We ran r2SCAN on the (11-20) surface of TiMoN (P3m1) (4.5 Å film) and found that its density of states N(E) averaged over approximately EF ± 0.2 eV is 0.520 states/eV per atom.